First-principles data

α-aluminium oxide (R-3c, No. 167), (Zr_Al + Zr_Al) complex, charge -2, atom: Al with 6 O at 1.72 to 2.07 Å, 3.3 Å from the defect; r²SCAN ΔSCF (remark: such values missed their lab check, which had only other elements); ΔE_B(Al 2p) relative to the perfect crystal -1.23 eV; initial-state term of ΔE_B(Al 2p) (defective minus perfect crystal) -1.12 eV; final-state contribution to the Al 2p core-level shift relative to the perfect crystal -0.11 eV
a-Al2O3/a-InGa3Zn2O8 stack, Al atom (bonded to 4 O at 1.74 to 1.81 Å; 2.2 Å from the defect's centre; 0.2 Å into the amorphous InGa3Zn2O8 from the interface) at an O vacancy (charge +2; 0.2 Å into the amorphous InGa3Zn2O8 from the interface) in a stack; PBEsol ΔSCF on HSE06 geometries (remark: atoms' shifts narrowly missed their lab check; one small model of the interface; includes a wider rearrangement of the stack; the frozen core made Al's shifts 12% off in test molecules); defect-induced shift in the Al 2p binding energy of the same atom 0.26 eV; initial-state part of the defect-induced Al 2p BE shift (same atom, with vs. without the defect) 0.22 eV; final-state (screening) contribution to the Al 2p binding energy shift relative to the same atom in the defect-free structure 0.04 eV
rhombohedral LaAlO3 (R-3c), Cu on Al's site, charge +2, atom: Al with 6 O at 1.86 to 1.99 Å, 3.9 Å from the defect; PBEsol ΔSCF on r²SCAN geometries (remark: such values missed their lab check, which had only other elements; the ground state's spin is unsure; less sure, as charge may have moved towards the hole); ΔE_B(Al 2p) relative to the perfect crystal 0.19 eV
h-BN (P63/mmc), Al on B's site next to B on N's site, at the measured lattice, charge +2, atom: Al with 3 N at 2.00 to 2.24 Å and 4 B at 2.11 to 2.53 Å, part of the defect; HSE06 ΔSCF on r²SCAN geometries (remark: such values missed their lab check, which had only other elements); Al 2p XPS chemical shift vs. Al on the B site (q = 0) 3.35 eV
wurtzite AlN (P63mc), Mg on Al's site next to S on N's site, charge 0, atom: Al with 3 N at 1.85 to 1.87 Å and 1 S at 2.19 Å, 2.2 Å from the defect; HSE06 ΔSCF on r²SCAN geometries (remark: such values missed their lab check, which had only other elements); ΔE_B(Al 2p) relative to the perfect crystal 0.21 eV
amorphous Al2O3 on β-Ga2O3(-201), Al atom (bonded to 5 O at 1.80 to 1.90 Å; 3.4 Å from the defect's centre; 4.0 Å into the amorphous Al2O3 from the interface) at an O vacancy (charge 0; 1.9 Å into the amorphous Al2O3 from the interface) in a stack; HSE06 ΔSCF (remark: atoms' shifts narrowly missed their lab check; one small model of the interface; the glass has partly ordered; the frozen core made Al's shifts 12% off in test molecules); ΔE_B(Al 2p) referenced to the average line position inside the a-Al2O3 layer without the defect -0.38 eV
a-ZrO2/a-Al2O3 stack, Al atom (bonded to 4 O at 1.74 to 1.83 Å; 2.9 Å from the defect's centre; 1.7 Å into the amorphous Al2O3 from the interface) at an O vacancy (charge +2; 0.9 Å into the amorphous Al2O3 from the interface) in a stack; PBEsol ΔSCF on HSE06 geometries (remark: atoms' shifts narrowly missed their lab check; one small model of the interface; includes a wider rearrangement of the stack; atoms move off their sites; the frozen core made Al's shifts 12% off in test molecules); defect-induced shift in the Al 2p binding energy of the same atom 0.46 eV; initial-state part of the defect-induced Al 2p BE shift (same atom, with vs. without the defect) 0.40 eV; final-state (screening) contribution to the Al 2p binding energy shift relative to the same atom in the defect-free structure 0.06 eV
a-Al2O3/a-SiO2 stack, Al atom (bonded to 5 O at 1.74 to 1.90 Å; 2.5 Å from the defect's centre; 4.8 Å into the amorphous Al2O3 from the interface) at an O vacancy (charge +2; 3.7 Å into the amorphous Al2O3 from the interface) in a stack; PBEsol ΔSCF on HSE06 geometries (remark: atoms' shifts narrowly missed their lab check; one small model of the interface; includes a wider rearrangement of the stack; the frozen core made Al's shifts 12% off in test molecules); defect-induced shift in the Al 2p binding energy of the same atom 1.65 eV; initial-state part of the defect-induced Al 2p BE shift (same atom, with vs. without the defect) 1.74 eV; final-state (screening) contribution to the Al 2p binding energy shift relative to the same atom in the defect-free structure -0.09 eV
Al2O3 on GaN(0001), Al atom (bonded to 1 H at 1.67 Å and 4 O at 1.82 to 1.93 Å; bonded to the added H; 2.0 Å into the amorphous Al2O3 from the interface at the Ga face (0001) of GaN) at an O vacancy with added 2 H (charge 0; 0.7 Å into the amorphous Al2O3 from the interface at the Ga face (0001) of GaN) in a stack; r²SCAN ΔSCF on HSE06 geometries (remark: atoms' shifts narrowly missed their lab check; one small model of the interface; the glass has partly ordered; the frozen core made Al's shifts 12% off in test molecules); defect-induced shift in the Al 2p binding energy of the same atom -0.13 eV
Al2O3/Al0.25Ga0.75N(0001), Al atom (bonded to 3 N at 1.87 to 1.93 Å; 1.9 Å from the defect's centre; 3.5 Å into the Al0.25Ga0.75N from the interface at the Ga face (0001) of Al0.25Ga0.75N) at an N vacancy (charge 0; spin moment 1 μB; 4.0 Å into the Al0.25Ga0.75N from the interface at the Ga face (0001) of Al0.25Ga0.75N) in a stack; PBEsol ΔSCF on HSE06 geometries (remark: atoms' shifts narrowly missed their lab check; one small model of the interface; the glass has partly ordered; the mean of any spin-split line; includes a move of the unpaired electrons, which photoemission may not show; the frozen core made Al's shifts 12% off in test molecules); Al 2p XPS peak shift towards higher binding energy from the mean peak position inside defect-free Al0.25Ga0.75N 0.14 eV
hexagonal La2O3 (P-3m1), Al on La's site next to a vacancy of O, charge 0, on the O site with 4 La at 2.37 to 2.45 Å, atom: Al with 3 O at 1.84 to 1.86 Å, part of the defect; HSE06 ΔSCF on r²SCAN geometries (remark: such values missed their lab check, which had only other elements); Al 2p XPS chemical shift vs. Al on the La site (q = 0) -0.85 eV
Al2O3-covered Si(001), Al atom (bonded to 3 O at 1.79 to 1.81 Å and 1 Al at 2.46 Å; 1.6 Å from the defect's centre; 6.9 Å into the amorphous Al2O3 from the other interface) at an O vacancy (charge 0; 6.7 Å into the amorphous Al2O3 from the interface) in a stack; HSE06 ΔSCF (remark: atoms' shifts narrowly missed their lab check; one small model of the interface; includes a wider rearrangement of the stack; the frozen core made Al's shifts 12% off in test molecules); ΔE_B(Al 2p) referenced to the average line position inside the a-Al2O3 layer without the defect -1.29 eV
AlAs (aluminium arsenide), (Be_Al + O_As) complex, charge 0, atom: Al with 1 O at 1.92 Å and 3 As at 2.46 to 2.52 Å, 1.9 Å from the defect; PBEsol ΔSCF on r²SCAN geometries (remark: such values missed their lab check, which had only other elements; one k-point can split like atoms by about 0.3 eV); ΔE_B(Al 2p) relative to the perfect crystal 0.86 eV
Ti3AlC(001)/m-HfO2(001)/Ti3AlC(001) stack, Al atom (bonded to 7 Ti at 2.72 to 2.90 Å, 1 Al at 2.74 Å and 1 Hf at 3.35 Å; bonded to the added Al; in the electrode's outer plane) at Al on Ti's site (in the electrode's outer plane) in a stack; r²SCAN ΔSCF (remark: atoms' shifts narrowly missed their lab check; one small model of the interface; the stack's own moments are left out; the frozen core made Al's shifts 12% off in test molecules); defect-induced shift in the Al 2p binding energy of the same atom 0.19 eV
a-Al2O3 on monolayer WSe2, Al atom (bonded to 4 O at 1.68 to 1.84 Å; 1.7 Å from the defect's centre; 2.4 Å into the amorphous Al2O3 from the interface) at an O dangling bond (backed by two Al) (charge -1; 1.5 Å into the amorphous Al2O3 from the interface) in a stack; HSE06 ΔSCF on HSE06+D3(BJ) geometries (remark: atoms' shifts narrowly missed their lab check; one small model of the interface; the frozen core made Al's shifts 12% off in test molecules); defect-induced shift in the Al 2p binding energy of the same atom -1.43 eV